Computed values

formula & case & functional & remark & core-level Hf 4f7/2 binding-energy shift (relative to the substrate's own line) [eV] \\
\hline
fluorinated monoclinic HfO2(001), with 7.6 bridging F per nm² & surface Hf atom (bonded to 4 O and 2 F, and to F of the adsorbate; 1.1 Å below the adsorbate-free surface's top heavy atom) beside reacted hexafluoroacetylacetone (enol) (split into C5HF6O2 (on Hf) and H (on O)), coverage 0.95 per nm² & HSE06 ΔSCF on r2SCAN+rVV10 geometries & its lab check passed, but had no case like this; one of several forms of this termination; the surface is metastable, as it has a lower form; other products may be lower; less sure for a transition metal in a compound & 0.18 \\